## AsGa₃N₄ [Pmm2]
r2SCAN results
volume: 12.5 Å³/atom

## Na₆AsPS₈ [Pm], ε_[001] = +1%, uniaxial
r2SCAN+rVV10 results
theoretical band gap: 2.53 eV

## MgAl₂O₄ spinel, ε_[111] = +0.75%, uniaxial
DSH results
remark: doubtful: the k-mesh, or the interpolation on it, may be too coarse
onset of strong absorption (10 per μm): 9.119 eV

## CeFeGe₂ [Cmcm]
LDA results
theoretical band gap: 0.00 eV

## Sc₂Hf₂CoIrCu₂ [P4̄m2]
r2SCAN results
formation energy: -0.47 eV/atom

## GaAs3Sb4Se4Te8 [Pm], on the lattice of In3GaSb4Se4Te8
rev-vdW-DF2 results
theoretical band gap: 0.00 eV

## ordered Hg₀.₄Zn₀.₆S₀.₄Te₀.₆ [R3m], ε_[11̄00] = -3%, uniaxial
r2SCAN results
volume: 27.2 Å³/atom

## Ta₅VPt₂ [P4̄m2], antiferromagnetic order between adjacent (001) planes
r2SCAN results
remark: doubtful: it includes the strain energy of another functional's geometry
energy relative to the ferromagnetic start: 44.60 meV per V atom

## IrB [Cmcm], -1.5% biaxial strain in the (010) plane
r2SCAN results
volume: 11.3 Å³/atom

## RbCuC₂ [P4/mmm]
PBEsol results
elastic constant C33: 331.4 GPa
elastic constant C44: 1.56 GPa
Poisson's ratio (Hill average): 0.296

## MnTiSb₂ [P3̄m1], spin spiral, turn angle 120°
HSE06 results
remark: doubtful
energy relative to the parallel start: 175.2 meV per Mn atom

## TiVSn₂S₈ [P2/m]
r2SCAN+D3(BJ) results
volume: 20.8 Å³/atom